Simulation summary

With DD-r2SCANH, we obtain for In-site Al in Cl4 Cu1 In1 (I-4) (20% Al substitution) a calculated highest occupied to lowest unoccupied eigenvalue gap of 4.213 eV.